Calculated properties

Compound & Symmetry & System & Method & Remark & Result \\
\hline
monoclinic HfO2 & P21/c & Rh on Hf's site, net spin 1 μB at charge 0 and 0 μB at charge -1 & r²SCAN & such values missed their lab check & emission width at 0 K (electron capture at charge 0) 0.50 eV \\
diamond cubic Si & Fd-3m & Na interstitial complexed with Pt at a substitutional site ($\mathrm{Na_{i}}$–$\mathrm{Pt_{Si}}$), total spin moment of 0 μB in the +1 charge state and 1 μB in the 0 charge state & r²SCAN & the spin is unsure; such values missed their lab check & emission width at 0 K (electron capture at charge +1) 0.10 eV \\